Calculated properties

At the r2SCAN+rVV10//rev-vdW-DF2 level, the reaction Ti(CH3CH(CH3)O)4(g) + 2 SiH2Cl2(g) → TiSi2(s) + 4 CH3C(CH3)O(g) + 2 H2(g) + 4 HCl(g) (remark: this method missed its lab check, putting depositions too far uphill) shows a reaction energy (electronic) of 9.14 eV, a free energy change of the reaction at 200 °C, 1 bar of each gas of 3.53 eV, a free energy change of the reaction at 300 °C, 1 bar of each gas of 2.52 eV and a free energy change of the reaction at 400 °C, 1 bar of each gas of 1.51 eV.
According to rev-vdW-DF2, the reaction IrCl(CO)3(g) + 1/4 Si2H6(g) → Ir(s) + 1/2 SiCl2(g) + 3 CO(g) + 3/4 H2(g) (remark: this method missed its lab check, putting depositions too far uphill) has a reaction energy (electronic) of 1.80 eV, a free energy change of the reaction at 200 °C, 1 bar of each gas of -0.30 eV, a free energy change of the reaction at 300 °C, 1 bar of each gas of -0.70 eV and a free energy change of the reaction at 400 °C, 1 bar of each gas of -1.09 eV.
At the RPBE//rev-vdW-DF2 level, the reaction RuO4(g) + 8 N2H4(g) → Ru(s) + 8 NHNH(g) + 4 H2(g) + 4 H2O(g) (remark: this method missed its lab check, putting depositions too far uphill) shows a reaction energy (electronic) of 3.93 eV, a free energy change of the reaction at 200 °C, 1 bar of each gas of -2.29 eV, a free energy change of the reaction at 300 °C, 1 bar of each gas of -3.27 eV and a free energy change of the reaction at 400 °C, 1 bar of each gas of -4.26 eV.
According to RPBE//rev-vdW-DF2, the reaction MoO2I2(g) + 3 CH3CH(CH3)OH(g) → Mo(s) + 3 CH3C(CH3)O(g) + 2 H2O(g) + 2 HI(g) (remark: this method missed its lab check, putting depositions too far uphill) has a reaction energy (electronic) of 2.59 eV, a free energy change of the reaction at 200 °C, 1 bar of each gas of -0.07 eV, a free energy change of the reaction at 300 °C, 1 bar of each gas of -0.54 eV and a free energy change of the reaction at 400 °C, 1 bar of each gas of -1.01 eV.
According to optB88-vdW//rev-vdW-DF2, the reaction Ru(Me-amd)2(CO)2(g) + SiH4(g) → RuSi(s) + 2 CH3NCCH2(g) + 2 HCN(g) + 2 CO(g) + 5 H2(g) (Me-amd: N,N'-dimethylacetamidinate) (remark: this method missed its lab check, putting depositions too far uphill) has a reaction energy (electronic) of 7.68 eV, a free energy change of the reaction at 200 °C, 1 bar of each gas of 0.52 eV, a free energy change of the reaction at 300 °C, 1 bar of each gas of -0.73 eV and a free energy change of the reaction at 400 °C, 1 bar of each gas of -1.99 eV.
At the optB88-vdW//rev-vdW-DF2 level, the reaction Sc(Me-amd)Cp2(g) + 3 AlH3(N(CH3)3)(g) → Al3Sc(s) + 12/5 CpH(g) + 3 N(CH3)3(g) + 2 HCN(g) + 29/5 H2(g) (Me-amd: N,N'-dimethylacetamidinate) (remark: this method missed its lab check, putting depositions too far uphill) shows a reaction energy (electronic) of 7.10 eV, a free energy change of the reaction at 200 °C, 1 bar of each gas of 0.61 eV, a free energy change of the reaction at 300 °C, 1 bar of each gas of -0.58 eV and a free energy change of the reaction at 400 °C, 1 bar of each gas of -1.78 eV.
At the r2SCAN+rVV10//rev-vdW-DF2 level, the reaction Co(acac)2(g) + 2 SiH3N(CH3)2(g) → CoSi2(s) + 2 CH3NCH2(g) + 3 C2H2(g) + 4 CO(g) + 8 H2(g) (acac: acetylacetonate) (remark: this method missed its lab check, putting depositions too far uphill) shows a reaction energy (electronic) of 16.28 eV, a free energy change of the reaction at 200 °C, 1 bar of each gas of 5.11 eV, a free energy change of the reaction at 300 °C, 1 bar of each gas of 3.18 eV and a free energy change of the reaction at 400 °C, 1 bar of each gas of 1.22 eV.
At the r2SCAN+rVV10//rev-vdW-DF2 level, the reaction 4 RuAl(s) + Ru(acac)3(g) → 2 Al2O3(s) + 5 Ru(s) + 39/4 C(s) + 21/4 CH4(g) (acac: acetylacetonate) (remark: this method missed its lab check, putting depositions too far uphill) shows a reaction energy (electronic) of -20.81 eV, a free energy change of the reaction at 200 °C, 1 bar of each gas of -22.72 eV, a free energy change of the reaction at 300 °C, 1 bar of each gas of -23.04 eV and a free energy change of the reaction at 400 °C, 1 bar of each gas of -23.33 eV.